DFT-r2SCAN run on ZnAuPdMg in Pmmm finished: principal component of the electric field gradient at the magnesium site = -0.50 ×10²¹ V/m², electric field gradient asymmetry η at the magnesium nucleus = 0.51, Mg quadrupolar coupling magnitude = 2.38 MHz, highest zero-field quadrupole resonance frequency of the Mg nuclei = 0.683 MHz, principal component of the electric field gradient at the palladium site = 2.67 ×10²¹ V/m², electric field gradient asymmetry η at the palladium nucleus = 0.99